Calculated properties

formula, space group, system, method, result, observed
ordered Cd0.75Zn0.25Te, "Cm, No. 8", "ε_biax = +3% in the (001) plane, all other strains zero", GLLB-SC, harmonic average of the effective mass of holes over crystal directions 0.236 m_0, -
cubic sodium tantalate, "Pm-3m, No. 221", +4.5% [110]/[001] shear strain, PBE, calculated smallest valence-to-conduction band gap at the same k-point 2.914 eV, "unstrained NaTaO3 (perovskite, Pnma): band gap 4.0 eV (powder, solid-state synthesis at 850 °C)"